Relaxed structures from a DFT study of P on Si's site next to a vacancy of O in ZrSiO4 (I41/amd)

They can include metastable forms, forms that only their symmetry keeps from distorting, and reference structures, such as a clean host or a free molecule. Many lattices were held, and may come from another functional. Learned potentials proposed many of the starting structures, and made any amorphous part.

A supercell with the defect (119 O, 1 P, 29 Si and 30 Zr atoms, net moment 1 μB), relaxed in HSE06:
179
Lattice="-9.9342 3.3114 -8.982 3.3114 9.9342 8.982 9.9342 -3.3114 -8.982" pbc="T T T"
O -0.004 0.441 -16.798
Si -0.005 1.658 -15.721
O -1.219 1.652 -14.635
O 1.214 1.66 -14.643
Zr -3.311 1.636 -14.198
O 3.315 -0.437 -13.802
O -0.001 3.748 -13.145
Zr 0.004 1.654 -12.725
O -4.523 1.634 -12.306
O -2.097 1.633 -12.306
O 2.096 1.654 -12.307
O 2.097 4.965 -11.645
Zr 6.621 -1.657 -11.222
Si -3.31 1.645 -11.221
Si 3.313 1.655 -11.227
Zr 0 4.967 -11.233
O 0.005 0.44 -10.812
O -6.621 2.874 -10.812
O -0.002 2.872 -10.808
O -3.309 2.876 -10.158
O 3.326 7.061 -10.158
O 3.315 0.438 -10.149
O 3.31 2.872 -10.15
Si 0.002 1.654 -9.731
Si 6.625 1.661 -9.733
Zr -3.314 4.969 -9.735
Zr 3.314 4.969 -9.733
O 5.409 -1.664 -9.299
O 7.837 -1.661 -9.3
O -5.411 4.966 -9.317
O -1.217 4.976 -9.306
O 1.216 4.976 -9.306
O 5.408 4.966 -9.317
O 1.219 1.649 -8.654
O -1.215 1.651 -8.652
O 5.407 1.662 -8.656
O 1.232 8.256 -8.701
Si 6.623 -1.644 -8.214
Zr -3.312 1.663 -8.23
Zr 3.314 1.655 -8.234
Si -6.626 4.968 -8.236
Si -0.001 4.963 -8.228
Zr 3.309 8.279 -8.238
O 3.319 -0.441 -7.812
O 3.312 3.749 -7.816
O -3.314 3.753 -7.817
O -3.323 6.183 -7.824
O 3.322 6.182 -7.825
O 0 3.73 -7.163
O -6.625 3.753 -7.156
O 6.623 3.754 -7.156
O -6.623 6.184 -7.158
O 6.623 6.186 -7.156
O 6.623 -0.418 -7.15
O -0.001 6.148 -7.103
Zr -0.001 8.287 -6.796
Zr 0 1.64 -6.74
Zr 6.624 1.657 -6.738
Si -3.317 4.972 -6.742
Si 3.315 4.97 -6.743
O -4.528 1.661 -6.317
O -2.094 1.659 -6.318
O 2.094 1.653 -6.319
O 4.528 1.656 -6.319
O 8.718 1.652 -6.322
O -4.534 8.276 -6.314
O -2.101 8.259 -6.331
O 2.101 8.259 -6.332
O 4.533 8.277 -6.313
O -4.529 4.973 -5.658
O -2.096 4.977 -5.667
O 2.094 4.977 -5.668
O 4.527 4.971 -5.659
O 8.717 4.966 -5.656
Zr -0.001 4.941 -5.28
Si -3.312 1.659 -5.239
Si 3.311 1.655 -5.241
Si 9.935 1.651 -5.245
Zr -6.625 4.968 -5.241
Zr 6.622 4.966 -5.24
Si -3.307 8.279 -5.246
Si 3.306 8.28 -5.246
O -0.003 0.437 -4.82
O 6.624 0.42 -4.816
O -0.002 2.869 -4.825
O 6.623 2.862 -4.824
O -6.625 7.06 -4.821
O 6.625 7.062 -4.82
O 0.001 9.297 -4.739
O 3.313 0.439 -4.162
O -3.308 2.876 -4.16
O 3.307 2.875 -4.165
O 9.936 2.868 -4.169
O -3.291 7.068 -4.157
O 3.291 7.069 -4.157
O -3.313 9.496 -4.165
O 3.312 9.497 -4.166
Si 6.623 1.645 -3.744
Si -0.003 1.654 -3.742
Zr -3.311 4.97 -3.744
Zr 3.309 4.97 -3.747
Zr 9.934 4.966 -3.748
P 0.001 8.056 -3.729
Si -6.621 8.277 -3.743
Si 6.623 8.28 -3.742
O -5.404 4.97 -3.323
O -1.216 5 -3.347
O 1.215 5 -3.348
O 5.402 4.971 -3.33
O 7.835 4.965 -3.328
O -1.219 1.659 -2.662
O 1.216 1.659 -2.667
O 5.403 1.652 -2.669
O 7.84 1.652 -2.665
O -5.402 8.277 -2.668
O 5.404 8.282 -2.666
O 7.839 8.28 -2.66
O -1.182 8.354 -2.647
O 1.184 8.354 -2.648
Si -0.001 4.998 -2.264
Zr -3.307 8.285 -2.253
Zr 3.309 8.284 -2.253
Zr 3.31 1.657 -2.249
Si 6.618 4.967 -2.25
O 9.933 3.746 -1.853
O -3.307 3.753 -1.827
O 3.306 3.755 -1.834
O -3.305 6.189 -1.831
O 3.306 6.189 -1.83
O 9.933 6.183 -1.841
O -3.316 10.377 -1.828
O 6.607 3.746 -1.178
O -0.002 3.77 -1.189
O 0.001 6.205 -1.174
O 6.616 6.185 -1.173
O 0 10.389 -1.135
Zr -0.003 1.664 -0.752
Si 3.309 4.97 -0.753
Si 9.933 4.959 -0.772
Zr 0.001 8.302 -0.73
Zr 6.625 8.276 -0.747
Si -3.313 11.593 -0.748
O 2.091 1.66 -0.332
O -2.095 8.283 -0.332
O 2.098 8.28 -0.333
O 4.531 8.277 -0.333
O 8.7 4.944 0.281
O -2.092 4.975 0.327
O 2.092 4.969 0.325
O 4.526 4.968 0.326
O -4.529 11.594 0.331
O -2.096 11.594 0.33
Zr 0 4.972 0.74
Zr 6.624 4.964 0.744
Si -3.312 8.281 0.746
Si 3.315 8.274 0.745
O -0.006 2.875 1.161
O 0.001 7.062 1.172
O 6.627 7.059 1.168
O 0.001 9.498 1.178
O 3.312 7.059 1.825
O 3.313 9.489 1.826
O 9.935 7.105 1.889
Zr 3.312 4.965 2.242
Si 6.629 8.275 2.248
Zr -3.313 11.591 2.246
Si 0.001 8.277 2.251
O 1.217 4.962 2.659
O 1.219 8.278 3.326
O 5.409 8.278 3.323
O 7.844 8.27 3.332
Zr 3.314 8.274 3.743
O 3.31 6.183 4.161
O -0.001 10.376 4.82
Zr 6.621 8.277 5.24
O 2.097 8.28 5.656
O 4.529 8.282 5.653
Si 3.314 8.282 6.734
O 3.318 9.502 7.809
